Cd4S2SeTe in R3m (+1.5% uniaxial strain parallel to [1-100]) was studied in PET-OMAD-S (machine-learned potential), where its volume equals 28 Å³ per atom. MgRhNiIn in F-43m was studied in rVV10, where its volume equals 16 Å³ per atom. NbMn4Pb in F-43m was studied in PBEsol, where its volume equals 13 Å³ per atom. InNiSe2 in P-6m2 was studied in HSE06, where its volume equals 22 Å³ per atom. Within AM05, W3Cr5 in P4/mmm is found to have a volume of 13 Å³ per atom. Cu2HgGeS2Te2 in C2 was studied in HSE06, where its volume equals 24 Å³ per atom. Within PBEsol, InAsS in P21/m is found to have a volume of 21 Å³ per atom. Within PET-OMat-S+D3(BJ) (machine-learned potential), Al2PSb in Pmc21 is found to have a volume of 24 Å³ per atom.